DFT results

At the PBEsol+DMFT level, NbFe₆Ir (P4/mmm) shows a calculated VBM–CBM gap of 0.00 eV.
According to HSE06, AlPd₃ (Pm3̄m) (remark: doubtful: it includes the strain energy of another functional's geometry) has a formation energy per atom of -0.75 eV atom⁻¹.
According to r²SCAN, Hf2Zr4RuSn2 (Amm2) has a Debye temperature (elastic) of 288.8 K.
According to r²SCAN, SrAl₂ZrO₆ (R32) has a formation energy per atom of -3.34 eV atom⁻¹.
At the PBEsol level, BaCo₂O₃ (Cmmm) shows a formation energy per atom of -1.46 eV atom⁻¹.
According to PBEsol, MnAu₉Cu₂ (P4/mmm) has a near-Fermi-level density of states (DOS, window half-width ≈ 0.4 eV) of 0.373 states/eV per atom, a DOS spin polarization near EF of -28.14 % and a maximum atom-resolved spin moment of 4.027 μB.
At the MACE-MPA-0 (machine-learned potential) level, Cs₂Sr₂PAs (P4mm) shows an elastic modulus C44 of 4.48 GPa, a VRH Poisson's ratio of 0.307, an isotropic aggregate VP of 2.684 km/s, a polycrystalline shear wave velocity of 1.415 km/s and a Debye temperature (elastic) of 138.3 K.
At the HSE06+D3 level, C₈H₆Te₂ (P2₁/c) (at 1.5 gigapascals) shows a V/N of 12.4 Å³ per atom.
At the optB88-vdW level, barium zinc oxide (P3₁21) ((101̄0) biaxial strain, ε = -1.6%) shows a CBM effective mass of 0.37 m₀.
At the rVV10 level, C8H7AsO2 (P21) shows a minimum optical phonon frequency ω_min at the Γ point (imaginary modes negative) of 22.66 1/cm.
At the PET-MAD-S 1.6 (machine-learned potential) level, Y2Ru3Cu (R-3m) shows a formation energy per atom of -0.28 eV atom⁻¹.
According to Stillinger-Weber (force field), Cd5Hg3Se6Te2 (R3m) has an arithmetic mean of the Voigt and Reuss shear moduli of 22.46 GPa, an aggregate Young's modulus Y (VRH) of 58.45 GPa, an elastic modulus C11 of 80.34 GPa, an elastic modulus C12 of 33.77 GPa, an elastic modulus C13 of 31.68 GPa and an elastic modulus C33 of 85.87 GPa.
At the WC level, Hf₆AlGaN₂ (Amm2) (+1.6% [001] uniaxial strain) shows a calculated VBM–CBM gap of 0.00 eV.
At the EAM (force field) level, W₂Mo₅ (I4/mmm) shows a V/N of 15.8 Å³ per atom.
According to r²SCAN, Sc₂Ga₂SnO₈ (C2/m) has a crystal density of 5.192 g cm⁻³, an avg. NN distance rNN of 1.990 angstrom, a lattice constant a of 11.26 angstrom, a lattice constant b of 3.112 angstrom, a c-axis lattice parameter of 10.22 angstrom and a β (conventional cell) of 121.8 degrees.
According to r²SCAN, MnCoPd₂Ge₈ (I4mm) (remark: not the ground state) has a net spin moment of 0.29 μB/atom.